Computed values

We ran DD-PBE0 on HSE06 geometries on Cl on O's site next to interstitial F in monoclinic ZrO2 (P21/c) (charge +1, spin 1/2, on the O site with 3 Zr at a mean 2.09 Å, about C1 symmetry, nucleus: Cl with 1 O at 2.21 Å, 4 Zr at 2.47 to 2.92 Å and 1 F at 2.49 Å, part of the defect, 2.21 Å from the atom with the most spin) (remark: this charge is never the stable one) and found that its ³⁵Cl nuclear quadrupole coupling constant e²qQ/h is -27.5 MHz and its spin-up minus spin-down electron count in the atom's Voronoi cell is 0.248 electrons.